A surface Ru atom (bonded to H, 6 Al and 4 Ru, and to C of the adsorbate; 0.1 Å above the adsorbate-free surface's top heavy atom; one of 3 alike) beside reacted (benzene)(1,3-cyclohexadiene)ruthenium (split into C12H13Ru (on Al and Ru) and H (on Ru)) on clean RuAl(110) (coverage 1.00 per nm²) was studied in PBEsol ΔSCF on r2SCAN+rVV10 geometries (remark: its lab check passed, but had no case like this; other products may be lower), where its Ru 3d5/2 CLS relative to the substrate component equals 0.35 eV.